Simulation summary

| Formula | Space group | System | Functional | Calculated bandgap [eV] | measured |
|---|---|---|---|---|---|
| trigonal ordered Cd0.5Zn0.5Se0.5Te0.5 | P3m1 | same cell size and shape as MgZnSeTe | GW (G0W0@PBE) | 1.60 | - |
| rhombohedral SrSnS3 | R3m | - | GGA-PBEsol | 0.36 | - |
| YAlN2 | P-6m2 | - | GGA-PBE | 0.31 | - |
| trigonal ordered Mg0.5Zn0.5O | P3m1 | - | GW (G0W0@PBE) | 3.05 | Mg0.5Zn0.5O (alloy): band gap 4.5 eV (film, metastable solid solution) |
| orthorhombic MgCd2SnO4 | Amm2 | uniaxial ε_[010] = +2%, ε⊥ = 0 | optB86b-vdW | 0.72 | - |
| monoclinic HfTaVC3 | C2/c | - | WC | 0.00 | - |
| SnZrS2Te2 | - | isolated sheet | r²SCAN | 0.00 | - |
| hexagonal LuGaO3 | P63/mmc | shear strain of +2.25% between the [0001] and [11-20] directions | LAK | 3.09 | - |
| Ca3SbPO8 | R3m | - | HSE06@PBE | 4.92 | - |
| trigonal Si2CGe | P3m1 | biaxial ε∥ = +3%, (0001) plane | GGA-PBEsol | 0.00 | - |
| orthorhombic SnTiO2S2 | Cmmm | - | rSCAN | 0.53 | - |
| tetragonal Cs2SiCl2F4 | I4/mmm | biaxial ε∥ = -1%, (110) plane | HSE06@PBE | 7.00 | - |
| GeSiO4 | C2/m | at 6 GPa | GGA-PBE | 3.29 | - |
| WSeTe | - | isolated sheet, -1.2% equibiaxial in-plane strain | GGA-PBEsol | 1.34 | - |
| monoclinic arsenic trisulfide (As2S3) | C2/m | - | HSE | 1.45 | As2S3 (amorphous): optical gap 2.32 eV (Tauc plot) |
| rhombohedral Zn3GeO4 | R3m | - | GGA-PBE | 0.25 | - |